| formula | system | theory | remark | Vineyard attempt frequency (across [100]) [THz] | magnitude of the saddle's imaginary frequency (across [100]) [THz] |
|---|---|---|---|---|---|
| single Pd vacancy on Si-terminated PdSi(011) (MnP type) | lowest-energy termination, no surface reconstruction | r2SCAN | not checked against measurements; its lowest form is Si vacancy plus Si on Pd's site; a lower path may exist; this ideal face wouldn't be stable in equilibrium | 16 | 2.4 |